According to r2SCAN meta-GGA, 50Lu₂O₃–50Ta₂O₅ glass (mol%) (remark: a learned potential made the glass) has a total dielectric constant (electronic + ionic) of 16.3.

At the r2SCAN with HSE06's shift level, 63.9Al₂O₃–23TiO₂–13.1HfO₂ glass (mol%) (remark: a learned potential made the glass) shows a computed optical gap E_opt from Tauc extrapolation of 4.16 eV and a n (λ = 633 nm) of 1.843.